| formula | case | theory | remark | adsorption energy, defined as E(adsorbate/surface) − E(surface) − E(free adsorbate) [eV] | energy of adsorption from half an isolated Cl₂ molecule [eV] |
|---|---|---|---|---|---|
| atomic Cl adsorbed on fluorinated anatase TiO2(001), with 4.7 terminal F per nm² | coverage 0.78 per nm² | HSE06-D3//r²SCAN+rVV10 | not checked against measurements; distant slab atoms move, so it may depend on the cell's size; the real surface's reconstruction is left out | -0.44 | 0.87 |